Within HSE, Li8SiO6 (P63cm) is found to have a high-frequency dielectric constant ε∞ of 2.57 and a lowest zone-centre optical mode frequency of 144 cm^-1.
Within HSE06, on the structure from r²SCAN, GdInO3 (Pnma, #62) is found to have a high-frequency dielectric constant ε∞ of 4.15.
Within HSEsol, Zn4SeS3 (Pmn21) is found to have a high-frequency dielectric constant ε∞ of 5.44, a lowest zone-centre optical mode frequency of 63 cm^-1 and a maximum phonon frequency ω_max at Γ (with NAC) of 349 cm^-1.
pseudobrookite Sc2TiO5 was studied in r²SCAN, where its high-frequency dielectric constant ε∞ equals 4.44, its wavenumber of the softest optical phonon equals 102 cm^-1, its maximum phonon frequency ω_max at Γ (with NAC) equals 861 cm^-1 and its polar coupling factor 1/ε(∞) − 1/ε(0) equals 0.1784.
Within PBE0, corundum-type In2O3 is found to have a high-frequency dielectric constant ε∞ of 4.14, a lowest zone-centre optical mode frequency of 128 cm^-1 and a maximum phonon frequency ω_max at Γ (with NAC) of 623 cm^-1. Experimentally, In2O3 (Ia-3) has an electronic permittivity of 4.08 (single crystal).
TlGaTe2 (I4/mcm, #140) was studied in r²SCAN, where its high-frequency dielectric constant ε∞ equals 11.10, its lowest zone-centre optical mode frequency equals 17 cm^-1, its maximum phonon frequency ω_max at Γ (with NAC) equals 225 cm^-1 and its largest eigenvalue of the static dielectric tensor equals 66.9.
Within r²SCANh, Ba3HfNb4O15 (P4bm, #100) is found to have a high-frequency dielectric constant ε∞ of 4.65, a lowest zone-centre optical mode frequency of 18 cm^-1 and a maximum phonon frequency ω_max at Γ (with NAC) of 896 cm^-1.
zircon GdVO4 was studied in HSE06, on the structure from r²SCAN+U, where its high-frequency dielectric constant ε∞ equals 3.83.